Computed values

With r²SCAN, we obtain for an O vacancy near the interface of amorphous HfO2 on amorphous InGa3Zn2O8 (5.0 Å into the amorphous InGa3Zn2O8 from interface 2, at a site bonded to 2 Ga + 1 In) (remark: one site in one model; shallow levels aren't counted; a nearby site is lower; a lower state of another sort isn't counted; includes a wider rearrangement of the stack; a lower structure may be missing) an equilibrium charge state over the entire bandgap of amorphous InGa3Zn2O8 of 2 e.